Simulation summary

| Formula | Symmetry | Case | Method | Remark | Result |
|---|---|---|---|---|---|
| AlIr7 | Fm-3m, cubic | Hg_Al defect, 1 of 4 replaced | GGA-PBEsol | - | density of states within about 0.4 eV of the Fermi level 0.815 states/eV per atom |
| Ni2LaMgP2 | P-3m1, trigonal | - | PET-OMat-S (machine-learned potential) | - | volume 16.1 Å³/atom |
| Nb3TiCN3 | Pm-3m, cubic | Si_C defect, 1 of 4 replaced | r2SCAN+SOC | doubtful: it includes the strain energy of another functional's geometry | substitution energy 4.33 eV |
| AlAu2Mn | P63/mmc, hexagonal | neutral V_Au defect, supercell size: 32 atoms | SOGGA | - | density of states within about 0.4 eV of the Fermi level 0.407 states/eV per atom; spin polarisation near the Fermi level -17.63 %; net spin moment of the cell 33.41 μB; largest spin moment on one atom 4.093 μB |
| ordered BaSb0.75As0.25 | P1, triclinic | - | rMS-RPBEl | - | density of states within about 0.4 eV of the Fermi level 0.225 states/eV per atom |
| ordered In0.5Ga0.5P0.75Sb0.25 | Pm, monoclinic | As_Sb defect, 1 of 4 replaced | TM | doubtful: it includes the strain energy of another functional's geometry | substitution energy -0.90 eV |
| ScCu5Sn2 | P4/mmm | Hf substituting for Sc, 1 in 4 | HSE | - | density of states within about 0.4 eV of the Fermi level 0.246 states/eV per atom |
| ordered Mg0.5Zn0.5Ag | Fm-3m, cubic | - | BLYP | doubtful: it includes the strain energy of another functional's geometry | formation energy -0.13 eV/atom |